O5Pr2S2Sn2 in I4/mmm was studied in MACE-MPA-0 (machine-learned potential) (remark: without LO-TO splitting), where its ω_max(Γ) equals 868 cm^-1.
Within DFT-LDA, HgMg3O4 in P-43m is found to have a ΔHf of -2.27 eV per atom.
CdSbScTe in R3m was studied in PET-OMat-S (machine-learned potential), where its ΔHf equals -0.47 eV per atom.
Within GGA-PBEsol, H4Rb4S3Te in Cm is found to have a computed band gap Eg of 1.17 eV.
Within MACE-MPA-0 (machine-learned potential), Al2Sc3Zn in P4/mmm is found to have a minimum optical phonon frequency ω_min at the Γ point (imaginary modes negative) of 115.3 cm^-1.
Within SCAN+rVV10, GeHf4Si in I422 is found to have a density of states within about 0.2 eV of the Fermi energy of 0.396 states/eV per atom.
Within r²SCAN, Fe2GaV in P4/mmm (lattice parameters set to VGaRu2 values) (remark: doubtful) is found to have a minimum optical phonon frequency ω_min at the Γ point (imaginary modes negative) of 81.87 cm^-1.
Within MACE-MPA-0 (machine-learned potential), InNiSc2 in P4/mmm is found to have a Hill shear modulus of 39.78 GPa, an isotropic Young's modulus in the Voigt–Reuss–Hill (VRH) scheme of 102.3 GPa, a single-crystal elastic constant C11 of 130.0 GPa, a single-crystal elastic constant C12 of 44.15 GPa, a single-crystal elastic constant C13 of 65.36 GPa and a single-crystal elastic constant C33 of 108.5 GPa.
Within HSE, LuNiZn in P-62m (remark: without LO-TO splitting) is found to have an ω_max(Γ) of 200 cm^-1.
Within rVV10, Au4H4S3Se in Cm is found to have a computed band gap Eg of 1.62 eV.
Within GGA-PBEsol, HgO6Ti2Zn in R3 is found to have a B0 of 164 GPa.
AlGaTe3 in Cc was studied in PET-MAD-S 1.6+D3(BJ) (machine-learned potential), where its B0 equals 29 GPa.
Within HSE12s, Ba3Fe2O9Pb in P-3m1 (remark: not the ground state) is found to have a magnetic moment per atom of 0.53 Bohr magnetons per atom.
Within MACE-MPA-0 (machine-learned potential), Ti3Pd5 in P4/mmm (+1.5% biaxial strain in the (001) plane) is found to have a minimum optical phonon frequency ω_min at the Γ point (imaginary modes negative) of 57.47 cm^-1.
Within GGA-PBEsol, PdTa in P4/mmm is found to have an atomic volume of 15.8 Å³/atom.
AuCu5 in C2/m (lattice parameters set to Cu5In values) was studied in r²SCAN, where its minimum optical phonon frequency ω_min at the Γ point (imaginary modes negative) equals 82.19 cm^-1.